DFT results

[G0W0 with the Bethe-Salpeter equation (from r²SCAN)] Ba₂AgO₂Cl (R3̄m, No. 166): calculated G0W0+BSE optical gap = 3.43 eV, lowest zero-momentum exciton energy EX (G0W0/BSE) = 3.43 eV, lowest singlet exciton binding energy based on G0W0 quasiparticle energies = 1.00 eV
[G0W0 with the Bethe-Salpeter equation (from r²SCAN)] KYO₂ (P6₃/mmc, No. 194): calculated G0W0+BSE optical gap = 5.81 eV, lowest zero-momentum exciton energy EX (G0W0/BSE) = 5.81 eV, calculated exciton binding energy included in the optical gap = 0.65 eV
[G0W0 with the Bethe-Salpeter equation (from r²SCAN)] CsNa₂PS₄ (I4̄2m, No. 121): calculated G0W0+BSE optical gap = 4.01 eV, lowest zero-momentum exciton energy EX (G0W0/BSE) = 4.01 eV, lowest singlet exciton binding energy based on G0W0 quasiparticle energies = 0.96 eV
[G0W0 with the Wannier-Mott model (from r²SCAN)] Cs₄Te₂Se₃S (P1, No. 1) (remark: with the binding by the Wannier-Mott model): calculated G0W0+BSE optical gap = 1.88 eV
[G0W0 with the Bethe-Salpeter equation (from r²SCAN)] CsNbO₂F₂ (P31m, No. 157) (remark: estimated for the indirect exciton, with the direct one at 4.30 eV): calculated G0W0+BSE optical gap = 3.64 eV